HISS predicts that the radium silver tin selenide RaAg₂SnSe₄ (I222, orthorhombic) has a CBM effective mass of 0.25 m_e. PET-OMat-S (machine-learned potential) gives a neutral missing C atom (V_C) in Nb₄MoCN₄ (P3m1, trigonal) (40-atom supercell, referenced to the pure elements) a formation enthalpy of 2.28 eV. rSCAN gives the (101̄1) facet of strontium magnesium arsenide SrMg₂As₂ (P3̄m1, trigonal) (10.1 Å thin film) an ionization energy of 4.05 eV. r2SCAN meta-GGA gives Mg₂Y₂Rh₄Sn₃Si (Cm, monoclinic) a mean Sn–neighbor distance (4 nearest neighbors) of 2.681 Å and a mean Si–neighbor distance (4 nearest neighbors) of 2.454 Å. DFT (PBEsol) predicts that neutral Nb on the Zr site (Nb_Zr) (site 1 of 2) in zirconium titanium niobium nitride Zr₂Ti₂NbN₅ (R3m, rhombohedral) (calculated in a cell of 40 atoms) (remark: doubtful: the cells may differ in a second way, such as a distortion that only some of them made, so their differences needn't come from the stated change) has a DOS near E_F (about ±0.4 eV) of 0.387 states/eV per atom. r2SCAN meta-GGA gives the magnesium copper zinc oxide MgCu₂Zn₃O₆ (P31m, trigonal) an atomic volume of 11.7 Å³/atom. rVV10 predicts that a 2D slab of tantalum telluride Ta₂Te₃ (C2/m, monoclinic) (2L) has an energy of cleavage of 0.46 J m⁻². HISS predicts that a sheet of Mo3S5Te (Cm) (1 layer) has a calculated minimum direct band gap of 2.198 eV. r2SCAN meta-GGA gives a neutral Pt-on-Ca antisite in CaPtAl (Pbcm) (24-atom cell) a displacement d_max of the most displaced host atom of 0.243 Å. r2SCAN+D3(BJ)-ATM gives As substituting for O (2-fold site) in InSeO3F (P21/m) (1 in 12) a net spin magnetisation per cell of 1 Bohr magnetons and a maximum spin magnetic moment on a single atom of 0.429 Bohr magnetons. HSE12 predicts that the (112̄0) facet of thallium cadmium chromium chloride TlCdCrCl₆ (P312, trigonal) (6.5 Å thin film) has a calculated bandgap energy of 3.43 eV. rVV10 gives the (001) facet of tin germanide SnGe₂ (Cmcm, orthorhombic) (H-passivated thin film, t = 10.3 Å) a DOS near E_F (about ±0.2 eV) of 0.068 states/eV per atom. r2SCAN meta-GGA predicts that a neutral missing Ba atom (V_Ba) (4-fold site) in barium arsenide Ba₅As₂ (P1̄, triclinic) (calculated in a cell of 28 atoms) has a DOS near E_F (about ±0.4 eV) of 0.826 states/eV per atom. r2SCAN meta-GGA predicts that perovskite YGaO₃(100) (Pnma, orthorhombic) (5.5 Å thin film) has an electron affinity (EA) of 2.74 eV. PET-OMat-S (machine-learned potential) predicts that intermetallic Co₅IrPd₆ (Cm, monoclinic) (two solute atoms near each other) has a pair binding energy (negative = bound) of -0.027 eV. r2SCAN meta-GGA predicts that intermetallic CaScNi₂Al₄(010) (Amm2, orthorhombic) (4.0 Å thin film) has a DOS near E_F (about ±0.2 eV) of 0.746 states/eV per atom. HISS gives a neutral missing P atom (V_P) in Mo₂AsP (P6̄m2, hexagonal) (calculated in a cell of 36 atoms) a DOS near E_F (about ±0.4 eV) of 0.419 states/eV per atom. HSE06 hybrid DFT gives Ti-site Ga (Ga_Ti) in zirconium titanium nitride ZrTi₂N₄ (Cmcm, orthorhombic) (1 in every 12 substituted) a substitution energy of 5.36 eV. HSE06 hybrid DFT gives Ga-site Pb (Pb_Ga) (site 1 of 3) in gallium aluminum antimonide Ga₅Al₂Sb₇ (P1, triclinic) (1 in every 10 substituted) a substitution energy of 1.46 eV. DFT-LDA gives a slab model of the (110) surface of intermetallic FeIr₄Zn (thickness ≈ 8 Å, Co substituted for the outermost Fe) an electron work function of 5.23 eV. LAK predicts that a neutral W vacancy (next to 4 Mo and 4 Ta) in TaW4Mo3 (Pmmm) (32-atom cell) has a DOS near E_F (about ±0.4 eV) of 0.458 states/eV per atom. PET-OMAD-S (machine-learned potential) gives Se-site S (S_Se) (next to 3 Y) in lanthanum yttrium selenide La₃Y₂Se₆ (C2/m, monoclinic) (1 in every 18 substituted) (remark: doubtful: it includes the strain energy of another functional's geometry) a substitution energy of -0.37 eV. PET-OMat-S (machine-learned potential) gives In4Ga2SbP5 (C2/m) an E_form of 0.04 eV atom⁻¹. r2SCAN+rVV10 gives CdOsF6 (R-3) (remark: doubtful: the run may have ended in a false, metastable or unconverged electronic or spin state) a DOS near E_F (about ±0.4 eV) of 0.371 states/eV per atom and a near-E_F spin polarization of -100 %. HSE06 hybrid DFT predicts that S-site Te (Te_S) (next to 3 Sn) in a sheet of TaSn₂S₄Se₂ (1 in every 12 substituted) (remark: doubtful) has an electron work function of 5.43 eV. DFT-LDA gives a (001) film of Ba3Pd3Cu (about 15 Å thick (on the ordered crystal's own axes)) a DOS near E_F (about ±0.2 eV) of 0.343 states/eV per atom. HSEsol predicts that a 2D slab of HfSn₄S₉Se (Cm, monoclinic) (thickness 1 layer) has a CBM effective mass of 0.76 m_e. HSE06@PBE predicts that antifluorite Li2S (Fm-3m) has a calculated largest energy gap near the Fermi level of 4.306 eV and a calculated occupied-unoccupied gap of 4.306 eV. r2SCAN meta-GGA predicts that BaSrTaNbO6 (F-43m) has a DOS near E_F (about ±0.4 eV) of 0.262 states/eV per atom. SCAN+rVV10 predicts that a neutral missing Al atom (V_Al) (next to 10 Al and 2 Ge) in aluminum germanide Al₈Ge (I4/mmm, tetragonal) (calculated in a cell of 27 atoms) has a DOS near E_F (about ±0.4 eV) of 0.405 states/eV per atom. HISS predicts that the (101̄0) facet of magnesium cadmium zinc selenide MgCdZnSe₃ (P6₃mc, hexagonal) (3.6 Å thin film) has an electron affinity (EA) of 3.08 eV. r2SCAN meta-GGA gives Sn-site Cd (Cd_Sn) in intermetallic CrRu₂Sn (R3̄m, rhombohedral) (1 in every 8 substituted) a substitution energy of 2.12 eV.